First-principles data

Formula  Case  Theory  Remark  Indium 3d core-level binding energy minus its mean value in the film without defects [eV]
amorphous InGaO_x (In/Ga = 3/1)  In atom (neighbours O at 2.12, 2.19, 2.21, 2.22 and 2.41 Å; H at 1.85 Å; nearest metal In at 3.03 Å; 1.85 Å from the defect) at an O vacancy holding one H (charge -1; as H on metal; the missing O was bonded to 3 In and 1 Ga; nearest metals In at 2.1 Å, In at 2.2 Å, Ga at 2.5 Å, In at 2.7 Å and In at 3.6 Å)  HSE06 ΔSCF on r²SCAN geometries  not checked against measurements; a learned potential made the glass; it may ionize in a larger cell; metals trap two of the electrons, and in HSE06 such forms are almost never as stable as charge +1; without the cell's charged background, about 0.2 eV higher per unit of positive charge  0.25
amorphous In-Ga oxide (In:Ga = 2:1)  In atom (neighbours O at 2.11, 2.20, 2.38, 2.39, 2.48 and 2.60 Å; H at 1.75 Å; nearest metal In at 3.06 Å; 1.75 Å from the defect) at interstitial H (charge -1; as H on metal; nearest metals In at 1.7 Å, Ga at 2.6 Å, In at 2.8 Å, In at 3.0 Å and In at 3.4 Å)  r²SCAN ΔSCF  not checked against measurements; a learned potential made the glass; usually not the lowest form at this charge; includes a lasting rearrangement of the glass; without the cell's charged background, about 0.2 eV higher per unit of positive charge  0.06
amorphous InGaZnO_x (In/Ga/Zn molar ratio 1/3/2)  In atom (neighbours O at 2.08, 2.09, 2.10, 2.13 and 2.22 Å; nearest metal Zn at 3.11 Å), defect-free quenched configuration #6  HSE06 ΔSCF on r²SCAN geometries  not checked against measurements; a learned potential made the glass  0.00
In₂O₃ in the amorphous state  In atom (with a share of the trapped electrons; neighbours O at 2.09, 2.27, 2.30 and 2.61 Å; nearest metal In at 2.80 Å; 1.85 Å from the defect) at an O vacancy (charge 0; the missing O was bonded to 3 In; nearest metals In at 1.9 Å, In at 2.0 Å, In at 2.3 Å, In at 2.5 Å and In at 3.4 Å)  HSE06 ΔSCF on r²SCAN geometries  not checked against measurements; a learned potential made the glass; it may ionize in a larger cell; includes a lasting rearrangement of the glass  -0.13